First-principles data

* trigonal PoSbBr in P3m1, No. 156: vdW-DF-cx frequency of the lowest Γ-point optical mode (negative values denote imaginary frequencies) 78.74 cm-1
* SrAg2Sn3 in P6/mmm, on the lattice of SrAg2Al3: HSE06 hybrid DFT D(E) averaged from about 0.2 eV below to about 0.2 eV above E_F 0.271 states/eV per atom
* InCuTiCl6 in P312, +1.5% biaxial strain in the (0001) plane: r2SCAN meta-GGA calculated VBM–CBM gap 0.32 eV
* hexagonal CrN in P-6m2, No. 187: r2SCAN meta-GGA D(E) averaged from about 0.2 eV below to about 0.2 eV above E_F 0.693 states/eV per atom, average v_F 3.359 10⁵ m/s, relative energy E_rel (reference: P63/mmc structure) 23.04 meV/atom